When LAU-type SiO2 (385 K, 3 bar) (Xe/Kr mixture, 20% Xe) is calculated with the DFT code (rVV10), the selectivity S is 13.7.